| Compound | Case | Functional | Remark | Electron work function [eV] |
|---|---|---|---|---|
| NbS3SeW | ultrathin sheet, uniaxial strain of +0.75% in the sheet plane, transverse to the shortest primitive vector | GGA-PBE | doubtful | 5.82 |
| ReS4W | ultrathin sheet, in-plane εxx = εyy = +2% | LDA | - | 4.52 |
| MoSeTe | sheet | GGA-PBEsol | - | 4.60 |
| copper(II) oxide (CuO) | ultrathin sheet, uniaxial strain of +2.4% in the sheet plane, transverse to the shortest primitive vector | LDA | - | 5.41 |
| NiO | sheet, -1% biaxial strain in its plane | GGA-PBE | - | 4.81 |
| GeSc2SeTe3 | ultrathin sheet | AM05 | doubtful | 4.80 |
| AsClFe2 | ultrathin sheet, +1.6% uniaxial strain along the shortest lattice vector, other dimensions fixed | GGA-PBEsol | doubtful | 5.28 |
| S6SnTiV | ultrathin sheet | GGA-PBEsol | - | 5.87 |
| tantalum(IV) sulfide (TaS2) | ultrathin sheet | GGA-PBE | - | 5.98 |
| rhenium ditelluride (ReTe2) | ultrathin sheet | AM05 | - | 3.68 |
| NbPdS6Ta | ultrathin sheet, uniaxial ε = +3% along the shortest lattice translation | GGA-PBEsol | - | 5.85 |
| WAsBr | sheet, +1% biaxial strain in its plane | r²SCAN | - | 4.47 |